First-principles data

Interstitial H in amorphous SiO2 was studied in HSE06 hybrid DFT (remark: this method missed its lab check; a learned potential made the glass; HSE06 spreads holes too much in silica), where its standard deviation over sites of the vertical level above valence band (charge -1 to 0) equals 0.16 eV.

Holes trapped by the film itself in a-Si42.86N57.14 (at.%) was studied in HSE06 hybrid DFT (remark: this method missed its lab check in oxides; a learned potential made the glass; only 2 of 6 sites gave a value), where its standard deviation over sites of the vertical level above valence band (charge +2 to +1) equals 0.27 eV.